Crystal; Space group; Case; Theory; Defect formation energy at mid-gap [eV]
AgCuGa2O4; No. 187; O self-interstitial (O_{i}), in the growth that favours it most; r2SCAN with HSE06 band edges; 1.39